First-principles data

crystal  space group  case  method  remark  result
trigonal ordered InP0.5As0.5  P3m1  -0.5% strain applied along the [0001] axis  LDA  without LO-TO splitting  ω_max(Γ) 313 cm-1
rhombohedral bismuth antimonide Bi5Sb3  R3m  at a pressure of 3 GPa  r²SCAN  -  a-axis lattice constant 8.835 angstrom; c-axis length 11.46 angstrom; volumetric mass density 9.068 g/cm³; mean nearest-neighbour (NN) spacing 2.984 angstrom; shortest bond length from Sb to its first coordination sphere 2.977 angstrom; distance from antimony to the furthest atom in its first coordination sphere 2.982 angstrom
InGa2As2Sb  Imm2  -  LDA  -  E_f -0.20 eV atom⁻¹
orthorhombic tridymite (silicon dioxide)  C222_1  -  GGA-PBE  -  distance from silicon to the furthest atom in its first coordination sphere 1.626 angstrom
2H-silicon carbide  -  +0.5% equibiaxial strain in (0001)  GGA-PBE  -  strain along the (0001) plane normal -0.092 %
Mn4V2O13  Fmmm  -  PBE+U  -  E_f -1.79 eV atom⁻¹
Al2PAs  R3m  -  GGA-PBE  -  elastic tensor component C13 37.32 GPa; elastic tensor component C33 149.4 GPa; elastic tensor component C44 38.27 GPa; VRH Poisson's ratio 0.257; empirically estimated Vickers hardness 6.542 GPa; longitudinal wave velocity of the polycrystalline aggregate 6.648 km/s
Pb2ZrRuO6  Pmm2  -  GGA-PBE  -  E_f -1.72 eV atom⁻¹